Calculated properties

When an O vacancy near the interface of amorphous HfO2 on monolayer WS2 (1.1 Å into the amorphous HfO2 from interface 1, at a site bonded to 2 Hf, Fermi level at the VBM of monolayer WS2, against O2 molecules) is calculated with HISS (remark: one site in one model; not checked against measurements), the formation energy of the +1 charge state is 3.40 eV.

When gaseous Mo(tBu)F5 (name: (tert-butyl)pentafluoromolybdenum) is calculated with ωB97M-V without VV10//ωB97X-D3(BJ), the permanent dipole moment (PDM) is 4.04 D.

We ran r2SCAN+rVV10 on one H2 molecule in TiSi2O6 (amorphous) (at one cell's bottleneck, in a ring of 3 Ti, 4 Si and 7 O atoms, centred 2.22 Å from the nearest atom of the undisturbed glass, closest contact H to O 2.05 Å, at the transition state) (remark: a learned potential made the glass) and found that its highest harmonic eigenfrequency of the guest with the glass immobilised is 4400 cm^-1, its harmonic wavenumber ν̃ of the 2nd highest guest mode in a rigid glass matrix is 740 cm^-1, its 3rd highest harmonic vibrational wavenumber of the guest in the rigid glass is 640 cm^-1, its 4th highest harmonic eigenfrequency of the guest with the glass immobilised is 550 cm^-1 and its 5th highest harmonic eigenfrequency of the guest with the glass immobilised is 290 cm^-1.

We ran r2SCAN + T-matrix and Boltzmann transport on Ru_{Ge} in zinc-blende GeSi in F-43m, cubic (ordered model, neutral, 1e20 defects/cm³) (remark: this method missed its lab check; the real, disordered material conducts heat much less well) and found that its mean defect-induced phonon scattering rate at 0.5 THz is 0.0062 ns⁻¹, its mean defect-induced phonon scattering rate at 1 THz is 0.094 ns⁻¹, its mean defect-induced phonon scattering rate at 1.5 THz is 0.46 ns⁻¹, its mean defect-induced phonon scattering rate at 2 THz is 1.8 ns⁻¹, its mean defect-induced phonon scattering rate at 3 THz is 48 ns⁻¹ and its mean defect-induced phonon scattering rate at 4 THz is 37 ns⁻¹.

When NMe3 adsorbed on bare C54-TiSi2(001) (coverage 0.64 per nm², intact) is calculated with rev-vdW-DF2 (remark: not checked against measurements; the thin slab distorts; the surface is metastable, as it has a lower form), the adsorption energy E_ads (negative = exothermic) is -1.23 eV.

When t-BaTiO3(001) (space group P4mm) between TiC(001) electrodes in short circuit (17 cation planes thick, ending in BaO, rock-salt TiC strained to fit the film, abrupt single-domain model) is calculated with TASK on r2SCAN+rVV10 geometries (remark: not checked against measurements; the electrode is strained by up to 8.2%; carriers spilled into the film in r2SCAN+rVV10, so barriers and fields reflect a pinned band edge, not the interface), the out-of-plane electric field in the film (negative when opposite to the polarization) is 1.0 MV/cm.

When the gas-phase ion-pair formation e⁻ + InH(NEt2) → In(NEt2)⁺ + H⁻ + e⁻ is calculated with CCSD(T)//ωB97X-D3(BJ) (remark: not checked against measurements), the thermochemical onset at 0 K is 7.13 eV.

When a lone rhodium adatom at a B step on Rh(111) whose edge has silicon in every second site is calculated with r2SCAN+rVV10 (remark: this method missed its lab check on metal adatoms; the slab's magnetism may be an artefact; the added element's arrangement is assumed), the ΔE_ads at the bottom of the step, from the free atom (negative for exothermic adsorption) is -5.347 eV.

When V_O near the a-La2O3/a-SiO2 interface (1.8 Å into the amorphous La2O3 from interface 1, total charge +1, reaction: H in the O vacancy → the vacancy + H on a nearby anion) is calculated with HISS (remark: one path at one site in one model; not checked against measurements), the forward energy barrier is 2.65 eV, the reverse reaction barrier is 0.52 eV and the energy of reaction (final minus initial state) is 2.14 eV.

We ran DFT (r2SCAN) on the metal atom (of those within 4 Å) whose 1s level changes most at an O vacancy (charge +2) in amorphous ternary oxide containing gallium and zinc in a mole ratio of 1 to 1 (remark: such values missed their lab check; a learned potential made the glass; some sites include a lasting rearrangement of the glass) and found that its average magnitude of C_Q(⁶⁷Zn) over 6 such Zn sites is 38.7 MHz, its minimum magnitude of the ⁶⁷Zn quadrupolar coupling constant C_Q over 6 sites where that atom is Zn is 15.6 MHz, its maximum magnitude of the ⁶⁷Zn quadrupolar coupling constant C_Q over 6 sites where that atom is Zn is 55.6 MHz, its site-to-site variation in the absolute ⁶⁷Zn quadrupole coupling constant C_Q (1σ, 6 zinc sites) is 16.9 MHz, its size of the quadrupole coupling C_Q of ⁶⁷Zn (mean over the 3 sites where it's bonded to 3 O) is 53.4 MHz and its size of the quadrupole coupling C_Q of ⁶⁷Zn (mean over the 3 sites where it's bonded to 4 O) is 24.1 MHz.

When a rearranged form of bare β-Si3N4(0001), after replacing 1.3 N per nm² by 3 Cl each (1.50 nm² cell) is calculated with r2SCAN+rVV10 (remark: a rebuilt layer, which a real surface needn't reach), the initial mean Bader charge of surface Si later bonded to 1 added Cl is 3.09 e, the ⟨q_Bader⟩ after modification, surface Si coordinated by 1 added Cl is 3.16 e, the initial mean bond distance to back-bonded N neighbors, intact bonds, for surface Si that takes up 1 added Cl is 1.771 Å and the avg. Si-N back bond length, modified surface, intact bonds, surface Si with 1 added Cl is 1.728 Å.

When the gas-phase dissociative ionization e⁻ + SnF4(SMe2) → SnF4⁺ + Me2S + 2 e⁻ is calculated with r2SCAN-D4//ωB97X-D3(BJ) (remark: not checked against measurements), the thermochemical onset at 0 K is 14.72 eV.

We ran transition-state theory on HSE06-D3(BJ)//r2SCAN+rVV10 with a ωB97M-V cluster correction on the etch step (*Ge)2SiCl2 + HCl(g) → (*Ge)SiCl3 + *GeH (HCl breaking the Si-Ge back bond; once the site has reacted with 1 Cl2; Ge in place of two of the site's Si neighbours) on Si(100)-(2×1), with one Cl on each dimer atom (1.18 nm² cell) (remark: r2SCAN+rVV10 missed its lab check on barriers; a lower path may exist; includes the strain of a crowded layer) and found that its log10 of the gas-surface reaction rate per open site in s⁻¹ at 1 Torr and 25 °C, gas phase as the initial state is -31.5, its log10 of the gas-surface reaction rate per open site in s⁻¹ at 1 Torr and 250 °C, gas phase as the initial state is -16.9, its log10 of the gas-surface reaction rate per open site in s⁻¹ at 1 Torr and 600 °C, gas phase as the initial state is -9.0, its log10 k_ads→TS (s⁻¹) at 25 °C, adsorbed state as reactant is -25.2 and its log10 k_ads→TS (s⁻¹) at 250 °C, adsorbed state as reactant is -9.7.

We ran DFT (PBEsol) on Pt on Cu's site at the 1/2⟨110⟩ 60° dislocation in Cu in Fm-3m (Burgers vector 1/2⟨110⟩, line along ⟨110⟩, glide plane (111), one defect per 7.6 Å of line) and found that its nearest-neighbor distance of Pt at the dislocation core is 2.51 Å, its Löwdin charge on Pt at the dislocation core is -0.26 e, its distance of the lowest-energy site from the dislocation core centre is 3.5 Å and its percentage excess in Voronoi volume at its preferred site in the pristine core is 5.9 %.

When polar orthorhombic ZrO2 (space group 29) with cation-site Ca at 3.12% and compensating O vacancies on 1.56% of the O sublattice ((001) film at -2% biaxial strain, one quasi-random Zr31CaO63 cell, single domain, axis 1 the long one and 3 along the polarization as counted from fluorite) is calculated with DFT (PBEsol) (remark: not checked against measurements; functionals disagree widely), the d33,f along the film normal is -1.98 pm/V.

We ran r2SCAN+rVV10 on a single Cu adatom at an A step (with a square microfacet) of Al(111) and found that its d(Al)_min at the bottom of the step is 2.40 Å and its magnitude of the Hirshfeld spin moment at the step's foot is 0.00 Bohr magnetons.